When TiZrAs (space group I4/mmm, #139) (at the r2SCAN equilibrium geometry) is calculated with r2SCAN + Boltzmann transport with a constant mean free path (remark: this method missed its lab check; so anisotropic that a polycrystal's value can lie far from the mean), the ordinary weak-field Hall coefficient at 295 K (negative if electron-like) (field along a) is 11.5 ×10⁻¹⁰ m³/C, the ordinary weak-field Hall coefficient at 295 K (negative if electron-like) (field along c) is 3.15 ×10⁻¹⁰ m³/C and the ordinary weak-field Hall coefficient at 295 K (negative if electron-like) (averaged over directions) is 8.70 ×10⁻¹⁰ m³/C.
When polar orthorhombic (Pca21) Hf0.5Zr0.5O2 with Ti on 6.25% of the cation sites (clamped to the polar phase's (111) plane at +2% biaxial strain, in its own lowest orientation, one quasi-random Hf15Zr15Ti2O64 cell) is calculated with HSE06 on r2SCAN+rVV10 geometries (remark: not checked against measurements), the theoretical band gap (counting any defect levels) is 4.68 eV.